According to DFT-r2SCAN, fcc Rh Σ11 (113)[1-10] symmetric tilt grain boundary containing H solute (one solute per 0.84 nm² of boundary area) (remark: this method missed its lab check) has a solute binding energy at the most stable site relative to an interstitial site in bulk Rh, negative if bound of -0.17 eV.